First-principles data

Calculations on the second transition state in the aqueous oxidation of the Ge-H bond of Ge(GeH3)(OH)2-H (a cluster model of germanium) by H2O2 (3 further explicit waters, etchant at 1 mol/L, multistep oxidation; at this point: H-O forms, Ge-H breaks and O-O breaks) with ωB97M-V/SMD//B3LYP-D4 yield a Wiberg bond order between the central Ge and the leaving H of 0.66, an intrinsic atomic orbital (IAO) charge on the Ge center of 1.10 e and an intrinsic atomic orbital (IAO) charge of the departing hydrogen of -0.05 e.

With ωB97M-V/SMD//B3LYP-D4, we obtain for the transition state in the aqueous oxidation of the Ge-H bond of GeH2(SiH3)-H (a cluster model of SiGe) by H2O2 with HCl (3 further explicit waters, etchant at 1 mol/L, its parts already together, one-step oxidation; at this point: Ge-O forms, H-O forms, Ge-H breaks and O-O breaks) (remark: probably too high, as this functional overestimates saddles with a long O-O bond) a Wiberg bond order between the central Ge and the leaving H of 0.69, an intrinsic atomic orbital (IAO) charge on the Ge center of 0.30 e, an intrinsic atomic orbital (IAO) charge of the departing hydrogen of -0.01 e and a Ge-O Wiberg bond order (forming bond) of 0.11.